DFT results

## Cs3Lu2Sc7Te12 (C2/m)
r2SCAN+rVV10 results
crystal density: 5.82 g cm⁻³
energy above the convex hull of competing phases: 18 meV atom⁻¹
E_coh: 4.40 eV atom⁻¹
N(EF): 0.33 per eV per atom

## MnSi2 (P4/mmm)
r2SCAN results
crystal density: 4.81 g cm⁻³
energy above the convex hull of competing phases: 44 meV atom⁻¹
E_coh: 4.38 eV atom⁻¹
N(EF): 0.35 per eV per atom
experiment: MnSi2 (tetragonal): density = 5.24 g/cm³

## Tl2ReTc3O16 (P1)
r2SCAN+rVV10 results
crystal density: 5.57 g cm⁻³
energy above the convex hull of competing phases: 29 meV atom⁻¹
E_coh: 4.95 eV atom⁻¹

## Ca7MnTaW7O32 (P1)
r2SCAN+U+rVV10 results
crystal density: 6.40 g cm⁻³
energy above the convex hull of competing phases: 46 meV atom⁻¹

## ScNiAl (Pnma)
r2SCAN results
crystal density: 4.59 g cm⁻³
energy above the convex hull of competing phases: -15 meV atom⁻¹
E_coh: 4.74 eV atom⁻¹
N(EF): 0.45 per eV per atom

## TaV2O6 (P1)
r2SCAN+U results
crystal density: 6.12 g cm⁻³
energy above the convex hull of competing phases: 87 meV atom⁻¹

## AcO (P3m1)
r2SCAN+rVV10 results
crystal density: 8.82 g cm⁻³
E_coh: 6.31 eV atom⁻¹

## CsSc4FeOsTe2 (P4/mmm)
r2SCAN results
crystal density: 5.57 g cm⁻³
energy above the convex hull of competing phases: 17 meV atom⁻¹
E_coh: 4.62 eV atom⁻¹
N(EF): 0.39 per eV per atom

## Sr4HfV3O12 (Im-3m)
r2SCAN+U results
crystal density: 6.03 g cm⁻³
energy above the convex hull of competing phases: 26 meV atom⁻¹

## TiTa2Au (P4/nmm)
r2SCAN results
crystal density: 14.45 g cm⁻³
energy above the convex hull of competing phases: 27 meV atom⁻¹
E_coh: 6.22 eV atom⁻¹
N(EF): 1.05 per eV per atom

## CoTi3O7 (P-1)
r2SCAN results
crystal density: 4.56 g cm⁻³
energy above the convex hull of competing phases: 22 meV atom⁻¹
E_coh: 6.43 eV atom⁻¹

## Co2Ni3Sb (P6_3/m)
r2SCAN results
crystal density: 8.53 g cm⁻³
energy above the convex hull of competing phases: 106 meV atom⁻¹
E_coh: 4.32 eV atom⁻¹
N(EF): 0.75 per eV per atom

## Ag2ZnGeSe2S2 (C2)
r2SCAN results
crystal density: 5.19 g cm⁻³
E_coh: 3.19 eV atom⁻¹

## Ca4Se3S (Pm-3m)
r2SCAN+rVV10 results
crystal density: 3.56 g cm⁻³
energy above the convex hull of competing phases: 12 meV atom⁻¹
E_coh: 4.87 eV atom⁻¹

## Rb4SrLa2HfO8 (Cmce)
r2SCAN+rVV10 results
crystal density: 5.82 g cm⁻³
energy above the convex hull of competing phases: 19 meV atom⁻¹
E_coh: 5.52 eV atom⁻¹

## MnFe4Te4 (Pmm2)
r2SCAN results
crystal density: 6.20 g cm⁻³
E_coh: 3.57 eV atom⁻¹